Calculated properties

formula & space group & system & functional & remark & highest-frequency Γ mode without LO–TO splitting [cm-1] \\
\hline
YScBN₃ & Imm2 & - & PET-OMat-S (machine-learned potential) & without LO-TO splitting & 676 \\
Hf2SnSiO8 & I-4m2 & - & MACE-MPA-0+D3(BJ) (machine-learned potential) & without LO-TO splitting & 934 \\
TaC & P6₃/mmc & - & DFT-PBEsol & without LO-TO splitting & 712 \\
Pb₂ZrTiO₆ & P4/mmm & - & SevenNet-0 (machine-learned potential) & without LO-TO splitting & 713 \\
cubic ZrAl₃ & - & - & MACE-MPA-0 (machine-learned potential) & without LO-TO splitting & 321 \\
ordered Sn₀.₅Ge₀.₅Te & R3̄m & +1.2% (0001) biaxial strain & DFT-PBEsol & without LO-TO splitting & 137 \\
BaSeS & Cc & - & PBE+D3(BJ) & without LO-TO splitting & 327 \\
Ta₄Co₇Cu & C2/m & - & EAM (force field) & without LO-TO splitting & 420 \\
Os & P63/mmc & - & SevenNet-l3i5 (machine-learned potential) & without LO-TO splitting & 193 \\
PbMgF₄ & Pmn2₁ & - & PET-MAD-S 1.6 (machine-learned potential) & without LO-TO splitting & 492 \\
HfSSe & P3m1 & +1% (0001) biaxial strain & DFT (LDA) & without LO-TO splitting & 299 \\
theta-TaN & - & uniaxial [0001] strain of +3.6% & PET-OMat-S (machine-learned potential) & without LO-TO splitting & 483 \\